r²SCAN run on Ir8 Ni1 (I4/mmm) finished: bulk resistivity times mean free path along the axis where the product is largest = 6.66 ×10⁻¹⁶ Ω m²